DFT results

Calculations on FeCoAlGe [F-43m] with r²SCAN yield a ħω_p (intraband, unscreened) of 3.56 eV, a lowest plasmon frequency of 20.36 eV, a solar absorptivity of the opaque material of 49 %, a luminous transmittance of a 10 nm thick film of 28 % and an average interband ε₂ between 800 and 2500 nm of 24.